DFT results

MACE-MPA-0 (machine-learned potential) gives PdNi2 (C2/c, no. 15) a formation energy of 0.0 eV per atom.

rev-vdW-DF2 gives FeTaS2Te2 (P-6m2) a formation energy of -0.3 eV per atom.

revPBE predicts that ordered CdS0.25Se0.75 (Cm, no. 8) (remark: doubtful: it includes the strain energy of another functional's geometry) has a formation energy of -0.5 eV per atom.

r²SCAN gives Ti3Si5C8 (P-4, no. 81) a formation energy of -0.2 eV per atom.